Calculations on an O vacancy next to 2 substitutional N on 2 neighboring O sites, near the interface of amorphous HfO<sub>2</sub> on amorphous In<sub>2</sub>O<sub>3</sub> (0.6 Å into the a-In<sub>2</sub>O<sub>3</sub> from interface 1) with r²SCAN (remark: one site in one model; the glass itself may hold the carrier; the defect moves or rebonds away from this site; includes a wider rearrangement of the stack; an unsure charge correction; the same calculation in HSE06 missed its lab check) yield a +6/+3 trap level above the valence band edge of amorphous In<sub>2</sub>O<sub>3</sub> of 0.90 eV.